Calculations on Pb_Mg in cubic RbMgCl3 (1-in-7 replacement) with SG4 yield a calculated maximum gap around the Fermi energy of 4.397 eV and a calculated electronic gap between occupied and empty levels of 4.397 eV.
With DFT-PBEsol, we obtain for Pb substituting for Bi in Fr2AgBiI6 in Fm-3m (1 in 4) (remark: doubtful) a substitution energy of -0.1 eV.